With r2SCAN with HSE06 band edges, we obtain for the Fᵢ defect in cubic AlP (remark: a lower state may be missing) a charge-state transition level (1-/1+) referenced to the VBM of 0.67 eV and a charge-state transition level (1-/1+) under the CBM of 1.61 eV.
Calculations on the Cuᵢ defect in α-quartz SiO₂ (spin state with total moment 1 μB for defect charge 0 and 0 μB for defect charge -1, metastable form of the defect at charge 0) with HISS (remark: one charge is never the lowest (negative U); this method missed its lab check) yield a charge-state transition level (1-/0) referenced to the VBM of 4.57 eV and a charge-state transition level (1-/0) under the CBM of 4.41 eV.
Calculations on a substitutional nitrogen impurity (N_O) in amorphous In-Ga-Zn-O of composition In:Ga:Zn = 1:3:2 (O site originally coordinated by two Ga at 1.84 and 1.85 Å and one Zn at 1.99 Å) with HSE06 hybrid DFT (remark: a learned potential made the glass; not checked against measurements, and a related check on crystals missed; one site in one model) yield a charge-state transition level (1-/1+) referenced to the VBM of 1.78 eV.
Calculations on B on Si's site next to a vacancy of C in 4H-SiC in P63mc (on the hexagonal site of C and the quasi-cubic site of Si, net spin 1 μB at charge 0 and 0 μB at charge -1) with HSE06 hybrid DFT yield a charge-state transition level (1-/0) referenced to the VBM of 2.66 eV and a charge-state transition level (1-/0) under the CBM of 0.48 eV.
Calculations on bromine adatom on a free-standing trigonal-prismatic (2H) WSe₂ monolayer with dielectric-dependent range-separated hybrid r2SCAN (remark: a charge is only barely stable; such values missed their lab check) yield a charge-state transition level (0/1+) referenced to the VBM of 0.04 eV, a charge-state transition level (0/1+) under the CBM of 2.54 eV and an absolute (+1/0) transition level (vacuum level = 0) of -5.73 eV.
With HSE06 hybrid DFT, we obtain for N on O's site in amorphous In-Ga-Zn oxide (In:Ga:Zn = 1:1:2) (at an O site originally bonded to Zn at 1.96 Å, Zn at 1.97 Å, Zn at 2.12 Å, In at 2.17 Å) (remark: a learned potential made the glass; not checked against measurements, and a related check on crystals missed; one site in one model) a charge-state transition level (1-/1+) referenced to the VBM of 1.18 eV.
Calculations on the H_Se defect in cadmoselite (CdSe) with DD-RSH-CAM + a hydrogenic model with r2SCAN's band mass (remark: spin-orbit coupling matters here, and is left out; this method missed its lab check) yield a charge-state transition level (0/1+) referenced to the VBM of 2.08 eV and a charge-state transition level (0/1+) under the CBM of 0.02 eV.
Calculations on Er on Al's site in α-Al2O3 in R-3c with r2SCAN with HSE06 band edges + a polaron self-interaction correction (remark: the host's gap may be too narrow; 4f levels left out) yield a charge-state transition level (0/1+) referenced to the VBM of 1.16 eV and a charge-state transition level (0/1+) under the CBM of 6.95 eV.
Calculations on the Ge_W defect in WO₃ in P2₁/c with DD-RSH-CAM yield a charge-state transition level (2+/3+) referenced to the VBM of 1.79 eV, a charge-state transition level (2+/3+) under the CBM of 2.10 eV, a charge-state transition level (1-/2+) referenced to the VBM of 2.04 eV, a charge-state transition level (1-/2+) under the CBM of 1.85 eV, a charge-state transition level (2-/1-) referenced to the VBM of 2.25 eV and a charge-state transition level (2-/1-) under the CBM of 1.64 eV.
With DD-r2SCAN, we obtain for the Si_N defect in AlN (lowest formation energy configuration for each q) (remark: not checked against measurements) a charge-state transition level (0/1+) referenced to the VBM of 2.82 eV, a pressure coefficient of the (+1/0) charge transition level with respect to the valence band edge of 10 meV/GPa and a pressure coefficient of the energy separation from the (+1/0) level up to the CBM of 33 meV/GPa. When AlN (P63mc) is measured, the defect level below the conduction band is 250 meV (for Si, donor, activation energy).
Calculations on Hf on Si's site in α-Si3N4 in P31c (on the 6c site with 4 N neighbours at a mean 1.74 Å) with HSE06 hybrid DFT (remark: spin-orbit coupling matters here, and is left out; less sure for a partly filled d or f shell; the host's gap may be too narrow) yield a charge-state transition level (1-/0) referenced to the VBM of 5.23 eV and a charge-state transition level (1-/0) under the CBM of 0.90 eV.
With G0W0 from r2SCAN + r2SCAN relaxation energies, we obtain for interstitial Ru in BN in F-43m (remark: a lower state may be missing; not converged with the cell's size; less sure for a partly filled d or f shell; the host's gap may be too narrow; not checked against measurements) a charge-state transition level (1-/0) referenced to the VBM of 5.21 eV and a charge-state transition level (2-/1-) referenced to the VBM of 5.87 eV.
Calculations on Zn on Be's site in wurtzite BeO in P63mc with G0W0 from r2SCAN + r2SCAN relaxation energies (remark: the host's gap may be too narrow; not converged with the cell's size; not checked against measurements) yield a charge-state transition level (2-/0) referenced to the VBM of 9.65 eV.
Calculations on the Oᵢ defect in InGaZnO₄ in P2/m (ordered cations, spin moment of 1 μB in the +1 charge state and 0 μB in the 0 charge state) with HISS (remark: this method missed its lab check) yield a charge-state transition level (0/1+) referenced to the VBM of 1.22 eV and a charge-state transition level (0/1+) under the CBM of 2.83 eV.
Calculations on Fe_W in free-standing monolayer 2H-WS₂ with rev-vdW-DF2 (remark: its spin or shape changed in this method; such values missed their lab check) yield a charge-state transition level (0/1+) referenced to the VBM of 0.51 eV, a charge-state transition level (0/1+) under the CBM of 1.36 eV, an absolute (+1/0) transition level (vacuum level = 0) of -5.42 eV, a charge-state transition level (1-/0) referenced to the VBM of 1.58 eV, a charge-state transition level (1-/0) under the CBM of 0.29 eV and an absolute (0/-1) transition level (vacuum level = 0) of -4.35 eV.
Calculations on nitrogen incorporated in place of oxygen in an amorphous In-Zn-O network (In-to-Zn ratio of 1 to 2) (O site originally coordinated by Zn (1.88 Å) and two In (2.03 and 2.05 Å)) with r2SCAN meta-GGA (remark: a learned potential made the glass; not checked against measurements, and a related check on crystals missed; one site in one model) yield a charge-state transition level (1-/1+) referenced to the VBM of 0.31 eV.